* Mg2ZnO3 (space group Cmc21), N on O's site, site 4a at 0 0.33 0.89: r²SCAN with HSE06 band edges emission width at 300 K (hole capture at charge -1) 0.56 eV
* C<sub>16</sub>H<sub>6</sub>O<sub>8</sub>Pb<sub>2</sub> (space group C2/m), hydrogen vacancy (VH), Wyckoff position 8j (0.09, 0.38, 0.72): r²SCAN+rVV10 with HSE06 band edges transition level above valence band (+1/0) 1.55 eV, transition level below conduction band (+1/0) 1.70 eV, transition level above valence band (0/-1) 2.47 eV, transition level below conduction band (0/-1) 0.78 eV
* Cl6Cs2LiSc (space group R-3m), Li interstitial: r²SCAN+rVV10 with HSE06 band edges (remark: further charges may be stable) zero phonon line (hole capture at charge 0) 4.03 eV, relaxation energy (hole capture at charge 0) 0.81 eV, mean phonon energy (hole capture at charge 0) 36 meV, lower bound on the Huang Rhys factor (hole capture at charge 0) 22.7, classical barrier to nonradiative capture (hole capture at charge 0) 3.19 eV, emission peak if radiative (hole capture at charge 0) 3.22 eV
* AuSeO<sub>3</sub>Cl (space group P-1), substitutional sulfur impurity at the chlorine site (SCl), Wyckoff position 2i (0.27, 0.2, 0.43): DD-RSH-CAM transition level above valence band (+1/0) 1.87 eV, transition level below conduction band (+1/0) 2.06 eV, transition level above valence band (0/-1) 3.39 eV, transition level below conduction band (0/-1) 0.55 eV
* Sb<sub>2</sub>O<sub>5</sub> (space group C2/c), (110) slab, O termination above SbO: r2SCAN meta-GGA tensile surface stress averaged over directions 0.6 N/m
* β-Si<sub>3</sub>N<sub>4</sub> (space group P6<sub>3</sub>/m), pair made of a substitutional boron impurity at the silicon site and a substitutional titanium impurity at the silicon site (BSi–TiSi): PBE0 transition level above valence band (0/-1) 1.16 eV, transition level above valence band (-1/-2) 4.46 eV
* ordered GaAs<sub>0.75</sub>P<sub>0.25</sub> (space group P-43m), (110) slab, Ga<sub>2</sub>AsP termination above Ga<sub>2</sub>As<sub>2</sub>, from the bulk band edges: r2SCAN meta-GGA ionization potential 5.20 eV
* Sr3Sc2O6 (space group I4/mmm), (101) surface, ending in ScO over O: r2SCAN meta-GGA tensile surface stress averaged over directions 1.7 N/m
* SrBa<sub>2</sub>SeO<sub>6</sub> (space group Fm-3m), strontium antisite on the barium site (SrBa), under the most favorable growth conditions for the defect: r²SCAN with HSE06 band edges (remark: further charges may be stable) formation energy with Fermi level in mid gap 0.36 eV
* wurtzite GaN, pair made of a substitutional zinc impurity at the gallium site and a fluorine interstitial defect (Zn<sub>Ga</sub>–F<sub>i</sub>): HSE06 hybrid DFT (remark: Zn_Ga–F_i(+1) can rearrange into a lower defect; Zn_Ga–F_i can rearrange into a lower defect; F_i can rearrange into a lower defect) binding energy (positive if they attract) (Zn_Ga(0) + F_i(+1) → Zn_Ga–F_i(+1)) 0.62 eV
* 8H-SiC: r2SCAN meta-GGA (remark: One structure of this formula that might lie lower, SiC (a second form in space group R3m, with 98 atoms in its primitive cell), went uncalculated, so the energy above the hull may be too low) energy above hull 0.0 meV/atom
* Hf<sub>7</sub>Ca<sub>2</sub>O<sub>16</sub> (space group R-3), neutral calcium vacancy (VCa), Ca-rich limit: r2SCAN meta-GGA formation energy 9.89 eV
* wurtzite ZnO (space group P6<sub>3</sub>mc), pair made of a substitutional nitrogen impurity at the oxygen site and a substitutional sulfur impurity at the oxygen site (NO–SO): r2SCAN meta-GGA (remark: N_O–S_O can rearrange into a lower defect; the host may rearrange around N_O(+3)) binding energy (positive if they attract) (N_O(+3) + S_O(0) → N_O–S_O(+3)) 0.70 eV
* CdCu<sub>2</sub>GeTe<sub>2</sub>Se<sub>2</sub> (space group Fmm2), (111) slab, a half-occupied layer of Cd termination above Se and, on the other side, a half-occupied layer of Cd termination above Te: r²SCAN+rVV10 mean surface energy 0.55 J/m², mean tensile surface stress averaged over directions 0.2 N/m
* tri-α-PbO2-type Ta<sub>2</sub>ZnO<sub>6</sub>, substitutional lithium impurity at the zinc site (LiZn), under the most favorable growth conditions for the defect: r²SCAN with HSE06 band edges (remark: further charges may be stable) formation energy with Fermi level in mid gap 0.32 eV
* InNb<sub>0.75</sub>Ta<sub>0.25</sub>O<sub>4</sub> (space group P2/c), statistically disordered mixed crystal: r2SCAN meta-GGA mean nearest neighbour distances (Ta–O) 2.00 Å, mean nearest neighbour distances (Nb–O) 2.01 Å
* IrSbP (space group P21/c), Si on P's site, in the growth that favours it most: r²SCAN with HSE06 band edges formation energy with Fermi level at valence band top (charge 0) 0.93 eV, formation energy with Fermi level at valence band top (charge -1) 0.95 eV
* ZnTe (space group F-43m), tellurium vacancy (VTe): r²SCAN+rVV10 with HSE06 band edges transition level above valence band (+2/0) 0.85 eV, transition level below conduction band (+2/0) 1.47 eV
* Pt<sub>5</sub>Pd<sub>2</sub>Zr (space group I4/mmm), (114) slab, Pt5Pd2Zr termination above Pt5Pd2Zr: r2SCAN meta-GGA work function 5.13 eV
* defect chalcopyrite Ga<sub>2</sub>ZnS<sub>4</sub> (space group I-4), substitutional magnesium impurity at the gallium site (MgGa), on the 2b lattice site at 0, 0, 0.5: r²SCAN with HSE06 band edges (remark: further charges may be stable) unpaired electrons (charge 0) 1, unpaired electrons (charge -1) 0.00
* Cr<sub>5</sub>AlSe<sub>8</sub> (space group F-43m), (311) slab, Se (out of 3 Se) termination above Se, Al, 2 Cr (out of 3 Cr) and Cr, from the bulk band edges: HSE06 hybrid DFT electron affinity 4.62 eV
* BiHSe<sub>2</sub>O<sub>6</sub> (space group Cc), substitutional tin impurity at the bismuth site (SnBi): r²SCAN+rVV10 with HSE06 band edges zero phonon line (electron capture at charge 0) 2.66 eV, relaxation energy (electron capture at charge 0) 1.26 eV, mean phonon energy (electron capture at charge 0) 57 meV, lower bound on the Huang Rhys factor (electron capture at charge 0) 22.2, classical barrier to nonradiative capture (electron capture at charge 0) 0.39 eV, emission peak if radiative (electron capture at charge 0) 1.40 eV
* MgAs2 (space group I4122), Se on As's site: r²SCAN with HSE06 band edges emission width at 300 K (hole capture at charge 0) 0.40 eV
* CoK<sub>6</sub>Se<sub>4</sub> (space group P6<sub>3</sub>mc), (10-10) slab, K termination above 2 K: r²SCAN+rVV10 moment within spheres of topmost atoms (Co) 2.43 μB